According to r2SCAN, the (110) surface of InPO4 (Pnma) has a surface formation energy of 0.75 J/m^2.
At the r²SCAN+rVV10 level, the (301) surface of La2InGe2 (P4/mbm) shows a work function Φ of 3.39 eV.
According to r²SCAN+rVV10, W₁₀Mo₅Tc₃PbSb (Amm2) has an average volume per atom of 16.6 Å^3/atom.
According to HSE06, as a correction to r²SCAN+rVV10, a (100)-oriented surface of TlBi₅B₁₀O₂₄ (P2₁) has an ionization energy I from DFT-HSE06 of 8.87 eV.
According to HSE06, InAlTe₂ (indium aluminum telluride) (I4/mcm) has a calculated E_gap of 0.27 eV.
At the r²SCAN+rVV10 level, AgNb₂Se₄ (silver niobium selenide) (R3̄m) shows an average volume per atom of 20.9 Å^3/atom.
At the r2SCAN level, a (102)-oriented surface of LaZnPO (P4/nmm) shows an IP of 3.87 eV.
At the HSE06 level, La₇Sc₈ThO₂₄ (lanthanum scandium thorium oxide) (Pm) shows a calculated density of 6.10 g/cm3 and an E_hull (compound itself excluded from the hull) of 44 meV atom⁻¹.
At the r²SCAN+rVV10 level, palladium disulfide (C2/c) shows a K0 of 67 GPa.
According to r²SCAN+rVV10, Tl₆SiCS₇ (P1) (NSP calculation) has a calculated E_gap of 1.34 eV.
According to r2SCAN, La₃GeC (Pnma) has an average volume per atom of 25.6 Å^3/atom.
At the r2SCAN level, CsCo4O8 (P63/mmc) shows a K0 of 59 GPa.
At the G0W0@r²SCAN (with r²SCAN's spin-orbit coupling added) level, AcBiO2Te (Cmcm) shows a calculated min. direct gap (G0W0, incl. SOC) of 1.87 eV and a calculated G₀W₀+SOC gap difference Eg(direct) − Eg(fundamental) of 0.03 eV.
At the r2SCAN level, lutetium hafnate (C2/m) shows a K0 of 119 GPa.
At the HSE06 level, Mg3(PO4)2 (P21/c) shows a calculated smallest direct gap of 6.61 eV.
At the r²SCAN+rVV10 level, Nb₂CTeSe (P3m1) (NSP calculation) shows an average volume per atom of 18.5 Å^3/atom.